Computed values

Compound	Symmetry	Case	Method	Remark	Separation of the titanium–nitrogen neighbours most extended by the load at 9% applied tensile strain [Å]	Separation of the titanium–nitrogen neighbours most extended by the load at 12% applied tensile strain [Å]	Separation of the titanium–nitrogen neighbours most extended by the load at 15% applied tensile strain [Å]	Separation of the titanium–nitrogen neighbours most extended by the load at 18% applied tensile strain [Å]	Separation of the titanium–nitrogen neighbours most extended by the load at 21% applied tensile strain [Å]	Separation of the titanium–nitrogen neighbours most extended by the load at 24% applied tensile strain [Å]
TiN	Fm3̄m	in uniaxial strain normal to (110), lateral lattice held	DFT (r2SCAN)	run without spin, though a magnetic state lies lower at the highest stress; past the first instability in r2SCAN	2.213	2.246	2.280	2.314	2.348	2.383